With r²SCAN, we obtain for $\mathrm{Sb_{C}}$ in Ti$_{2}$CN (I4$_{1}$/amd) (an ordered alloy) a partial charge on antimony from Bader analysis of -0.76 e, a magnetic moment on the Sb atom of 0 μB, a relaxation volume of 21.0 Å^3, a nearest Sb–Ti separation of 2.41 Å, a nearest Sb–N separation of 3.06 Å and a nearest Sb–C separation of 3.06 Å.